ωB97X-D3(BJ) run on gaseous HfH(iPr)3, name: hydridotriisopropylhafnium finished: zero-point vibrational energy = 7.679 eV
ωB97X-D3(BJ) run on gaseous Hf(tBu)(OMe)3⁺, doublet, cation of: (tert-butyl)trimethoxohafnium finished: zero-point vibrational energy = 6.652 eV
ωB97X-D3(BJ) run on gaseous PdBr⁻, singlet, anion of: palladium monobromide finished: zero-point vibrational energy = 0.012 eV, vibrational frequency (harmonic) = 186 cm^-1
ωB97X-D3(BJ) run on gaseous Nb(O)H2⁺, triplet, rearranged, cation of: dihydridooxoniobium (remark: a ground state's spin is unsure) finished: zero-point vibrational energy = 0.468 eV
ωB97X-D3(BJ) run on gaseous Ir(MeCp)2, name: bis(methylcyclopentadienyl)iridium finished: zero-point vibrational energy = 6.071 eV
ωB97X-D3(BJ) run on gaseous Se(SiH3)⁺, triplet, cation of: (silyl)selenium finished: zero-point vibrational energy = 0.676 eV, harmonic frequency of the softest vibrational mode = 313 cm^-1, max. harmonic vib. freq. = 2325 cm^-1
ωB97X-D3(BJ) run on gaseous GaHFCl⁺, doublet, cation of: chlorofluorohydridogallium finished: zero-point vibrational energy = 0.266 eV
ωB97X-D3(BJ) run on gaseous SiF3(NH3), name: amminetrifluorosilicon finished: zero-point vibrational energy = 1.281 eV, harmonic frequency of the softest vibrational mode = 116 cm^-1, max. harmonic vib. freq. = 3632 cm^-1
ωB97X-D3(BJ) run on gaseous RuCp(CO)⁻, triplet, anion of: carbonyl(cyclopentadienyl)ruthenium finished: zero-point vibrational energy = 2.467 eV
ωB97X-D3(BJ) run on gaseous Ir(EtCp)(CO)2, name: dicarbonyl(ethylcyclopentadienyl)iridium finished: zero-point vibrational energy = 4.336 eV
ωB97X-D3(BJ) run on gaseous Rh(dmae)2⁺, singlet, cation of: bis(2-dimethylaminoethoxo)rhodium finished: zero-point vibrational energy = 8.060 eV
ωB97X-D3(BJ) run on gaseous MoH2Cl2, name: dichlorodihydridomolybdenum finished: zero-point vibrational energy = 0.413 eV, harmonic frequency of the softest vibrational mode = 96 cm^-1, max. harmonic vib. freq. = 2033 cm^-1
ωB97X-D3(BJ) run on gaseous GeMeCl, name: chloro(methyl)germanium finished: zero-point vibrational energy = 0.999 eV, harmonic frequency of the softest vibrational mode = 100 cm^-1, max. harmonic vib. freq. = 3152 cm^-1
ωB97X-D3(BJ) run on gaseous SnMe2(OH), name: hydroxodimethyltin finished: zero-point vibrational energy = 2.306 eV
ωB97X-D3(BJ) run on gaseous ScH2(NH2)⁻, doublet, anion of: amidodihydridoscandium finished: zero-point vibrational energy = 0.843 eV, harmonic frequency of the softest vibrational mode = 118 cm^-1, max. harmonic vib. freq. = 3626 cm^-1
ωB97X-D3(BJ) run on gaseous GaMe2(NEtMe), name: (ethylmethylamido)dimethylgallium finished: zero-point vibrational energy = 4.981 eV